When AuAgZn2 (Fm-3m) is calculated with PBEsol+D3(BJ), the density of states within about 0.2 eV of the Fermi energy is 0.242 states/eV per atom and the average electron speed at the Fermi level is 14.29 10⁵ m/s.

When CoNi2Si6 (Immm, orthorhombic) is calculated with LAK, the density of states within about 0.2 eV of the Fermi energy is 0.121 states/eV per atom.

We ran AM05 on Cu2ZnSnO4 (P-3m1, trigonal) ((0001) plane strained biaxially by +2.25%) and found that its density of states within about 0.2 eV of the Fermi energy is 0.586 states/eV per atom and its highest spin moment of any atom is 0.000 μ_B.

We ran PBEsol on RuSi2 (Fm-3m) (on the lattice of CoSi2) and found that its density of states within about 0.2 eV of the Fermi energy is 0.585 states/eV per atom and its average electron speed at the Fermi level is 6.623 10⁵ m/s.